Calculated properties

| Crystal | Space group | Case | Functional | Remark | Result |
|---|---|---|---|---|---|
| Ca2Ir3RhP4 | C222, No. 21 | Te_P (site 1 of 3), 1 out of 12 | MACE-MPA-0 (machine-learned potential) | - | ΔE_sub 2.16 eV |
| Ta4Mn6NiAu | P-3m1, No. 164 | - | HSEsol | - | atomic volume 13.0 Å3/atom |
| GaAl3Sb4 | I-42m | Te substituting for Sb, 1 in 20 | DFT-LDA | doubtful: it includes the strain energy of another functional's geometry | ΔE_sub 0.26 eV |
| KTl2TaSe4 | I-42m, No. 121 | Cd_Tl, x_Cd = 12.5% | HSE06 hybrid DFT | - | calculated ε(lowest unoccupied) − ε(highest occupied) 0.693 eV |
| β-Ti3Au | Pm-3n, No. 223 | Pb_Ti, 1 out of 24 | GGA-PBEsol | - | ΔE_sub 1.32 eV |
| Mg2VO4 | Fd-3m, No. 227 | Li_V, x_Li = 12.5% | GGA-PBEsol | - | mean density of states in a window of roughly ±0.4 eV centred on E_F 0.314 states/eV per atom; degree of spin polarisation around E_F 80.34 %; total magnetization of the cell 4 μ_B; highest spin magnetic moment among all atomic sites 0.651 μ_B |
| V11Cr | Cmmm, No. 65 | (010) face, 12.5-Å-thick slab | r2SCAN meta-GGA | - | surface energy σ 2.69 J m⁻² |
| WAs2 | C2/m | Se substituting for W, 1 in 12 | mBEEF | - | mean density of states in a window of roughly ±0.4 eV centred on E_F 0.378 states/eV per atom |
| Ti3Cu | P4/mmm, No. 123 | (110) face, 6.1-Å-thick slab | DFT-LDA | - | vacuum work function 3.92 eV |
| Ca2AuGa | Amm2, No. 38 | - | GGA-PBEsol | - | enthalpy of formation -0.60 eV atom⁻¹ |
| Heusler TiCu2Al | - | Ni_Cu, 1 out of 16 | r2SCAN-L | doubtful: it includes the strain energy of another functional's geometry | ΔE_sub -0.76 eV |
| ScAuIn5 | P4/mmm, No. 123 | neutral Va_In (12-fold site), 28-atom supercell, elemental reference states | GGA-PBEsol | - | formation energy E_f 0.10 eV |
| MgTi4Rh5 | P4/mmm, No. 123 | - | optB88-vdW | - | mean density of states in a window of roughly ±0.2 eV centred on E_F 0.991 states/eV per atom |
| CsKCuBrCl6 | I-4m2 | - | r2SCAN meta-GGA | - | atomic volume 29.7 Å3/atom |
| LaRhSiN | P4/nmm, No. 129 | (100) face, 7.9-Å-thick slab | r2SCAN+SOC | - | mean density of states in a window of roughly ±0.2 eV centred on E_F 0.326 states/eV per atom |
| B3P2As | Pmm2, No. 25 | Ge_B (site 2 of 4), 1 out of 12 | r2SCAN meta-GGA | - | ΔE_sub 2.90 eV |
| Hf5CN4 | I4/mmm, No. 139 | (001) face, 11.3-Å-thick slab | r2SCAN meta-GGA | - | mean density of states in a window of roughly ±0.2 eV centred on E_F 0.325 states/eV per atom |
| CaLaSi2 | Cmcm, No. 63 | (001) face, 9.8-Å-thick slab | GAM | - | mean density of states in a window of roughly ±0.2 eV centred on E_F 0.634 states/eV per atom |
| InGaP2 | P3m1 | - | vdW-DF-cx | doubtful: it includes the strain energy of another functional's geometry | enthalpy of formation -0.24 eV atom⁻¹ |
| CdHg6SeTe2S4 | Cm, No. 8 | - | Stillinger-Weber (force field) | - | atomic volume 27.7 Å3/atom |
| ordered In0.25Al0.75P0.75Sb0.25 | R3m, No. 160 | (11-20) face, 6.1-Å-thick slab | HSEsol | - | calculated electronic band gap 0.73 eV |
| Zr4SiC2 | Cmcm, No. 63 | - | TM | - | mean density of states in a window of roughly ±0.4 eV centred on E_F 0.491 states/eV per atom |
| Rb2TeSe2 | Cmc21, No. 36 | (110) face, 19.0-Å-thick slab | MS0 | - | electron affinity (EA) 2.73 eV |
| Co2Al3 | R-3m, No. 166 | (10-11) face, 4.7-Å-thick slab | r2SCAN+rVV10 | - | vacuum work function 4.17 eV |